{"compound": "NbSe2", "space_group": "P6_3/mmc, #194", "system": "neutral Nb_i, supercell size: 36 atoms", "method": "LDA", "density of states within about 0.4 eV of the Fermi level [states/eV per atom]": 0.567}
{"compound": "ordered PtS0.5SeTe0.5", "space_group": "P3m1, #156", "system": "Cl_Te, 25% Cl substitution", "method": "PBE", "density of states within about 0.4 eV of the Fermi level [states/eV per atom]": 0.302}
{"compound": "CoNiCu2Al6", "space_group": "P3m1, #156", "system": "Li_Cu (next to 8 Al and 3 Co), 1 of 6 replaced", "method": "LDA", "density of states within about 0.4 eV of the Fermi level [states/eV per atom]": 0.242}
{"compound": "ordered Ta0.5Nb0.5Te2.5Se1.5", "space_group": "P1, #1", "method": "PBE+SOC", "density of states within about 0.4 eV of the Fermi level [states/eV per atom]": 0.330}